Simulation summary

Formula & Space group & System & Method & Remark & Result \\
\hline
tetragonal ordered Sr0.5Ca0.5Se3 & P-4 & - & r2SCAN+SOC & - & atomic volume 25 Å3/atom \\
SrMgAu2 & P4/mmm & - & MS-B86bl & - & DOS near EF (about ±0.2 eV) 0.450 states/eV per atom \\
orthorhombic BeHF & I2_12_12_1 & - & DFT (r2SCAN) & doubtful: two programs disagree under PBEsol & unit cell dimension a 4.058 Å \\
KNbO3 & Amm2 & +1.6% biaxial strain in the (010) plane & DFT (r2SCAN) & - & strain energy 6.714 meV/atom; mean biaxial stress (tension positive) 4.997 GPa \\
triclinic AlAsS3Se & P1 & - & DFT (r2SCAN) & without LO-TO splitting & highest-frequency Γ mode without LO–TO splitting 448 1/cm \\
tetragonal Li3UO4 & I4/mmm & uniaxial strain ε = +3% along [100] & DFT (PBEsol) & without LO-TO splitting & highest-frequency Γ mode without LO–TO splitting 607 1/cm \\
Cd2Hg4Se5S & Cm & - & Stillinger-Weber (force field) & - & Hill-averaged shear modulus GH 23.51 GPa; Hill-averaged Young's modulus 61.61 GPa; maximum zone-centre phonon frequency ω_max of the modelled cell 340.6 1/cm; ΔH_mix relative to CdHg2S3 (Cmc21) and CdHg2Se3 (Cmc21) 2.473 meV/atom; νH 0.310; polycrystalline longitudinal elastic wave velocity vl 3.415 km s⁻¹ \\
CsLaS2 & P63/mmc & - & SevenNet-l3i5 (machine-learned potential) & - & enthalpy of formation -1.9 eV atom⁻¹ \\